First-principles data

When acetylacetone (enol) adsorbed on a free sheet of graphene (molecularly adsorbed at 0.77 per nm²) is calculated with r2SCAN+rVV10, the closest nonbonded contact between adsorbate H and surface C is 2.81 Å.